Simulation summary

| Formula | Symmetry | System | Method | Remark | Magnetic moment per atom [Bohr magnetons per atom] |
|---|---|---|---|---|---|
| tetragonal La2NiTiO6 | P4/mmm | - | RPBE | doubtful | 0.06 |
| tetragonal MnFePt6 | P4/mmm | +1.5% uniaxial strain along [110], other dimensions held | GGA-PBEsol | - | 1.08 |
| tetragonal La2MnAlO6 | P4/mmm | at 4 GPa | GGA-PBEsol | - | 0.33 |
| rhombohedral FeCoNi2 | R-3m | -1.5% biaxial strain in the (0001) plane | AM05 | - | 1.32 |
| orthorhombic Mn2CoAuP2 | Pmn21 | - | r2SCAN+rVV10 | - | 1.33 |
| rhombohedral Gd3YO6 | R-3 | - | PBE+U | - | 0.00 |
| V3ZrSe6Te2 | Pm | - | DFT-LDA | - | 0.20 |
| Mg2MnSe3 | C2/m | - | DFT-LDA | - | 0.00 |
| rhombohedral Lu4Fe3C6 | R-3m | - | GGA-PBE | - | 0.51 |
| rhombohedral CoCu | R-3m | - | GGA-PBE | - | 0.83 |
| orthorhombic CuInSn2O6 | Amm2 | - | DFT-LDA | - | 0.02 |
| hexagonal Sr3VCr2O9 | P63/mmc | - | PBE+U | - | 0.00 |
| VReS3Se | P3m1 | on the lattice of SnReS3Se | HSE | - | 0.20 |
| orthorhombic CoPtNiAl3 | Amm2 | - | SCAN | - | 0.26 |
| trigonal Ru3Ir2Co | P-3m1 | -0.75% uniaxial strain along [0001] | GGA-PBE | - | 0.20 |
| monoclinic Fe3Rh3AsP2 | Pm | +2.25% uniaxial strain along [010] | GGA-PBEsol | - | 0.69 |